Calculated properties

We ran PET-OMat-S (machine-learned potential) on the yttrium scandium nitride YSc2N3 [No. 164] and found that its frequency of the lowest Γ-point optical mode (negative values denote imaginary frequencies) is 144.0 cm^-1. When the tantalum niobium nitride TaNbN [No. 156] is calculated with SevenNet-0 (machine-learned potential), the frequency of the lowest Γ-point optical mode (negative values denote imaginary frequencies) is 123.5 cm^-1. We ran SevenNet-l3i5 (machine-learned potential) on the tantalum niobium oxide TaNb3O8 [No. 65] and found that its frequency of the lowest Γ-point optical mode (negative values denote imaginary frequencies) is 63.15 cm^-1. We ran PBE on CdZn4S4Te [No. 160] and found that its frequency of the lowest Γ-point optical mode (negative values denote imaginary frequencies) is 31.24 cm^-1. When BiSbSe2Te [No. 10] is calculated with PET-OMat-S+D3(BJ) (machine-learned potential), the frequency of the lowest Γ-point optical mode (negative values denote imaginary frequencies) is 36.70 cm^-1. We ran PBE+D3(BJ) on BiSbSTe2 [No. 160] and found that its frequency of the lowest Γ-point optical mode (negative values denote imaginary frequencies) is 42.98 cm^-1. When Al2PAs [No. 160] is calculated with MACE-MPA-0 (machine-learned potential), the frequency of the lowest Γ-point optical mode (negative values denote imaginary frequencies) is 95.79 cm^-1. We ran LDA on Sn2CGe [No. 160] and found that its frequency of the lowest Γ-point optical mode (negative values denote imaginary frequencies) is 60.64 cm^-1. We ran PET-OMAD-S+D3(BJ) (machine-learned potential) on the indium gallium sulfide InGaS2 [No. 160] and found that its frequency of the lowest Γ-point optical mode (negative values denote imaginary frequencies) is 44.51 cm^-1. We ran PET-OMat-S (machine-learned potential) on TiTaGe2Si2 [No. 5] and found that its frequency of the lowest Γ-point optical mode (negative values denote imaginary frequencies) is 115.7 cm^-1. We ran PBE on PbSn4Se5 [I4/mmm] and found that its frequency of the lowest Γ-point optical mode (negative values denote imaginary frequencies) is -42.30 cm^-1. We ran PET-OMAD-S (machine-learned potential) on AuCuAl4 intermetallic [No. 97] and found that its frequency of the lowest Γ-point optical mode (negative values denote imaginary frequencies) is 79.03 cm^-1. We ran r2SCAN on FeTeS [No. 31] and found that its frequency of the lowest Γ-point optical mode (negative values denote imaginary frequencies) is 127.1 cm^-1. We ran MACE-MPA-0+D3(BJ) (machine-learned potential) on the indium gallium selenide InGaSe2 [No. 164] and found that its frequency of the lowest Γ-point optical mode (negative values denote imaginary frequencies) is 20.52 cm^-1. When Pb6S5Se [C2/m] is calculated with PBEsol, the frequency of the lowest Γ-point optical mode (negative values denote imaginary frequencies) is 38.37 cm^-1. We ran PBEsol on ThFe2CSi [No. 63] and found that its frequency of the lowest Γ-point optical mode (negative values denote imaginary frequencies) is 103.9 cm^-1. We ran SevenNet-0 (machine-learned potential) on Hf3C2N [No. 71] and found that its frequency of the lowest Γ-point optical mode (negative values denote imaginary frequencies) is 101.9 cm^-1. When the cadmium mercury zinc sulfide CdHgZnS3 [No. 156] is calculated with Stillinger-Weber (force field), the frequency of the lowest Γ-point optical mode (negative values denote imaginary frequencies) is 62.80 cm^-1. We ran PET-OMAD-S (machine-learned potential) on the hafnium zirconium titanium nitride HfZr2TiN2 [No. 38] and found that its frequency of the lowest Γ-point optical mode (negative values denote imaginary frequencies) is -87.03 cm^-1. We ran PBE on TaNb [Cmme] and found that its frequency of the lowest Γ-point optical mode (negative values denote imaginary frequencies) is 67.07 cm^-1. When MgAg [R-3m] is calculated with PET-MAD-S 1.6 (machine-learned potential), the frequency of the lowest Γ-point optical mode (negative values denote imaginary frequencies) is 117.6 cm^-1. When Sc2TiSiO7 [No. 8] is calculated with r2SCAN, the frequency of the lowest Γ-point optical mode (negative values denote imaginary frequencies) is 148.3 cm^-1. When MoSi3C4 [No. 156] is calculated with PET-MAD-S 1.6 (machine-learned potential), the frequency of the lowest Γ-point optical mode (negative values denote imaginary frequencies) is 119.5 cm^-1. We ran PBE on Hg2SSe [No. 186] and found that its frequency of the lowest Γ-point optical mode (negative values denote imaginary frequencies) is 19.40 cm^-1. When WGeSi [No. 107] is calculated with PBEsol, the frequency of the lowest Γ-point optical mode (negative values denote imaginary frequencies) is 186.7 cm^-1. We ran PET-MAD-S 1.6 (machine-learned potential) on Al5PAs4 [R3m] and found that its frequency of the lowest Γ-point optical mode (negative values denote imaginary frequencies) is 53.32 cm^-1. When TiSiC2 [No. 186] is calculated with SevenNet-0 (machine-learned potential), the frequency of the lowest Γ-point optical mode (negative values denote imaginary frequencies) is 114.3 cm^-1. We ran PBEsol on the tantalum niobium nitride TaNbN2 [No. 187] and found that its frequency of the lowest Γ-point optical mode (negative values denote imaginary frequencies) is 151.1 cm^-1. When Ti2Mo2CN [Imm2] is calculated with SevenNet-0 (machine-learned potential), the frequency of the lowest Γ-point optical mode (negative values denote imaginary frequencies) is 131.2 cm^-1. We ran SevenNet-0 (machine-learned potential) on In6P3Sb2As [Cm] and found that its frequency of the lowest Γ-point optical mode (negative values denote imaginary frequencies) is 45.65 cm^-1. We ran MACE-MPA-0 (machine-learned potential) on GeSb2Se2Te2 [No. 166] and found that its frequency of the lowest Γ-point optical mode (negative values denote imaginary frequencies) is 18.35 cm^-1. When Ga3Al2P3As2 [No. 44] is calculated with SevenNet-l3i5 (machine-learned potential), the frequency of the lowest Γ-point optical mode (negative values denote imaginary frequencies) is 63.29 cm^-1.